1. tetragonal YPd2GeSi (P4/nmm): r²SCAN Drude plasma energy ħΩ_p 5.13 eV, rms band velocity at the Fermi level 5.88 ×10⁵ m/s, electrical resistivity times electron MFP 11.6 ×10⁻¹⁶ Ω m², smallest intraband plasma frequency 4.06 eV, maximum plasma frequency 5.60 eV, ρλ along the most favorable axis 9.92 ×10⁻¹⁶ Ω m²
2. orthorhombic Sr2Zn3In5 (Ibam): r²SCAN Drude plasma energy ħΩ_p 5.01 eV, rms band velocity at the Fermi level 8.58 ×10⁵ m/s, electrical resistivity times electron MFP 17.6 ×10⁻¹⁶ Ω m², smallest intraband plasma frequency 4.79 eV, maximum plasma frequency 5.16 eV, ρλ along the most favorable axis 17.2 ×10⁻¹⁶ Ω m²
3. monoclinic Mg3Co2Ga7 (C2/c): r²SCAN Drude plasma energy ħΩ_p 3.20 eV, rms band velocity at the Fermi level 4.02 ×10⁵ m/s, electrical resistivity times electron MFP 20.9 ×10⁻¹⁶ Ω m², smallest intraband plasma frequency 2.10 eV, maximum plasma frequency 3.86 eV, ρλ along the most favorable axis 15.7 ×10⁻¹⁶ Ω m²
4. orthorhombic Ba4LaTa10O30 (Imm2): r²SCAN Drude plasma energy ħΩ_p 1.70 eV, rms band velocity at the Fermi level 3.93 ×10⁵ m/s, electrical resistivity times electron MFP 70.9 ×10⁻¹⁶ Ω m², smallest intraband plasma frequency 1.04 eV, maximum plasma frequency 2.30 eV, ρλ along the most favorable axis 40.5 ×10⁻¹⁶ Ω m²
5. monoclinic La4IrPdTe2 (P2/m): r2SCAN+rVV10 Drude plasma energy ħΩ_p 2.91 eV, rms band velocity at the Fermi level 3.50 ×10⁵ m/s, electrical resistivity times electron MFP 22.8 ×10⁻¹⁶ Ω m², smallest intraband plasma frequency 2.68 eV, maximum plasma frequency 3.13 eV, ρλ along the most favorable axis 20.9 ×10⁻¹⁶ Ω m²
6. Sc3Se2S (Immm): r²SCAN Drude plasma energy ħΩ_p 4.40 eV, rms band velocity at the Fermi level 5.38 ×10⁵ m/s, electrical resistivity times electron MFP 14.7 ×10⁻¹⁶ Ω m², smallest intraband plasma frequency 2.33 eV, maximum plasma frequency 5.79 eV, ρλ along the most favorable axis 8.86 ×10⁻¹⁶ Ω m²
7. tetragonal MnPt5As (P4/mmm): r²SCAN Drude plasma energy ħΩ_p 4.89 eV, rms band velocity at the Fermi level 6.19 ×10⁵ m/s, electrical resistivity times electron MFP 14.2 ×10⁻¹⁶ Ω m², smallest intraband plasma frequency 4.81 eV, maximum plasma frequency 5.04 eV, ρλ along the most favorable axis 13.9 ×10⁻¹⁶ Ω m²
8. Ca2Cu2Ag (P4/mbm): r²SCAN Drude plasma energy ħΩ_p 4.63 eV, rms band velocity at the Fermi level 6.49 ×10⁵ m/s, electrical resistivity times electron MFP 16.1 ×10⁻¹⁶ Ω m², smallest intraband plasma frequency 4.61 eV, maximum plasma frequency 4.67 eV, ρλ along the most favorable axis 15.9 ×10⁻¹⁶ Ω m²
9. Cu3Au2 (C2/m): r²SCAN Drude plasma energy ħΩ_p 7.82 eV, rms band velocity at the Fermi level 11.0 ×10⁵ m/s, electrical resistivity times electron MFP 9.03 ×10⁻¹⁶ Ω m², smallest intraband plasma frequency 7.71 eV, maximum plasma frequency 7.98 eV, ρλ along the most favorable axis 8.64 ×10⁻¹⁶ Ω m²
10. MnPdGe (P-62m): r²SCAN Drude plasma energy ħΩ_p 4.11 eV, rms band velocity at the Fermi level 4.87 ×10⁵ m/s, electrical resistivity times electron MFP 16.2 ×10⁻¹⁶ Ω m², smallest intraband plasma frequency 3.76 eV, maximum plasma frequency 4.74 eV, ρλ along the most favorable axis 11.9 ×10⁻¹⁶ Ω m²
11. A-site-ordered perovskite SrCu3Ru4O12: r²SCAN Drude plasma energy ħΩ_p 2.25 eV, rms band velocity at the Fermi level 2.48 ×10⁵ m/s, electrical resistivity times electron MFP 26.3 ×10⁻¹⁶ Ω m², spin polarisation of the current -100 %
12. tetragonal URh6In (P4/mmm): r²SCAN Drude plasma energy ħΩ_p 4.31 eV, rms band velocity at the Fermi level 4.04 ×10⁵ m/s, electrical resistivity times electron MFP 11.2 ×10⁻¹⁶ Ω m², smallest intraband plasma frequency 4.18 eV, maximum plasma frequency 4.37 eV, ρλ along the most favorable axis 11.0 ×10⁻¹⁶ Ω m²